According to r²SCAN, CrPTa (space group No. 129) has an ε1 at 633 nm of 8.2 and an ε2 at 633 nm of 27. According to r²SCAN, Al5Rh (space group No. 140) has an ε1 at 633 nm of 6.9 and an ε2 at 633 nm of 29. At the r²SCAN level, Ga2InPd (space group No. 63) shows an ε1 at 633 nm of -19 and an ε2 at 633 nm of 36. According to r²SCAN, Cu4PdZr (space group No. 216) has an ε1 at 633 nm of -0.11 and an ε2 at 633 nm of 29.